{"compound": "Sc6WO12", "space_group": "R-3", "system": "tungsten on the scandium site (WSc), in the growth environment that most promotes this defect", "method": "r2SCAN with HSE06 band edges", "formation energy at the VBM for charge state +3 [eV]": -9.40, "formation energy at the VBM for charge state +2 [eV]": -5.92, "formation energy at the VBM for charge state +1 [eV]": -2.30, "formation energy at the VBM for charge state 0 [eV]": 1.89, "formation energy at the VBM for charge state -2 [eV]": 10.38, "formation energy at the VBM for charge state -3 [eV]": 14.95}
{"compound": "Ag2HfF6", "space_group": "P-62m", "system": "tantalum substituting for hafnium (TaHf), in the growth environment that most promotes this defect", "method": "r2SCAN with HSE06 band edges", "remark": "further charges may be stable", "formation energy at the VBM for charge state +1 [eV]": -0.80, "formation energy at the VBM for charge state 0 [eV]": 2.92}
{"compound": "AgMoO2(PO4)", "space_group": "P21/c", "system": "Nb on Mo's site, site 4e at 0.38 0.6 0.13, in the growth that favours it most", "method": "r2SCAN with HSE06 band edges", "formation energy at the VBM for charge state +1 [eV]": 1.72, "formation energy at the VBM for charge state 0 [eV]": 1.73, "formation energy at the VBM for charge state -1 [eV]": 2.93}
{"compound": "gallium niobate (GaNbO4)", "space_group": "C2/m", "system": "interstitial oxygen (O_i), in the growth environment that most promotes this defect", "method": "r2SCAN with HSE06 band edges", "formation energy at the VBM for charge state +2 [eV]": -0.09}